DFT results

| Formula | Symmetry | Case | Functional | Remark | Result |
|---|---|---|---|---|---|
| amorphous phase of In-Ga-Zn-O with 1:3:2 cation stoichiometry | - | O atom (bonded to 2 Ga and 1 Zn; 3.49 Å from the defect) at interstitial H (charge -1; as H on metal; nearest metals Zn at 1.7 Å, Zn at 1.7 Å, Ga at 2.8 Å, Ga at 3.0 Å and Ga at 3.4 Å) | DFT-r2SCAN | not checked against measurements; a learned potential made the glass; usually not the lowest form at this charge; without the cell's charged background, about 0.2 eV higher per unit of positive charge; with the core hole its sign may differ | initial-state O 1s core-level binding energy shift relative to the O average in the defect-free film 0.07 eV; initial-state contribution to the O 1s binding energy shift, referenced to the same atom with no defect present 0.07 eV |
| parallel-plate capacitor of wurtzite-type Al0.75Sc0.25N(0001) with both Cu(111) plates grounded | - | 8 cation planes thick, ordered alloy with zigzag chains of the rarer cation, fcc Cu strained to fit the film, abrupt single-domain model, at the interface that the polarization points toward | r²SCAN+rVV10 | not checked against measurements | interplanar distance from the film's interfacial cation layer to the nearest electrode plane 2.40 angstrom; buckling of the interfacial electrode plane 0.36 angstrom; Bader charge summed over the near half of the electrode, per interface area -4.72 e/nm²; average Bader charge per N atom in the film's outermost N layer -2.25 e; furthest extent of the film's nitrogen beyond its last cation layer towards the electrode -0.50 angstrom |
| zinc-blende InP | F-43m | H on P's site, neutral, H relaxed off the site, like an interstitial beside a vacancy, 1e20 defects/cm³ | PBEsol (partly with r²SCAN force constants) + T-matrix and Boltzmann transport | the same calculation in r2SCAN missed its lab check | average inverse relaxation time for phonon-defect scattering at 0.5 THz 0.20 ns⁻¹; average inverse relaxation time for phonon-defect scattering at 1 THz 7.4 ns⁻¹; average inverse relaxation time for phonon-defect scattering at 1.5 THz 63 ns⁻¹; average inverse relaxation time for phonon-defect scattering at 2 THz 68 ns⁻¹; average inverse relaxation time for phonon-defect scattering at 3 THz 110 ns⁻¹ |
| elemental silicon-I | - | migration of the Ta interstitial, path: the lowest for long-range travel, charge 0 | DFT-HSE06 | a change of spin could lower the barrier; the same calculation in r2SCAN missed its lab check | ΔP_min, lowest principal value of the transition-state elastic dipole tensor less the orientational average of the ground-state one (P > 0 for expansion) 4.3 eV; intermediate principal value of the saddle-point elastic dipole tensor relative to the orientation-averaged ground state (positive = expansive) 7.9 eV; maximum eigenvalue of the elastic dipole difference P_saddle − ⟨Pgs⟩, with ⟨ ⟩ the average over orientations (positive = expansive) 14.1 eV |